Within DFT (r2SCAN), Sn2Pd6Si (P-62m, no. 189) is found to have a computed energy gap of 0.00 eV.
Mn4KNCl6 (Pma2, no. 28) was studied in hybrid DFT (HSE06), where its site magnetic moment (max.) equals 3.92 Bohr magnetons, its magnetization equals 0.00 T and its FM stabilisation energy against the most favourable competing order equals -137 meV per magnetic atom.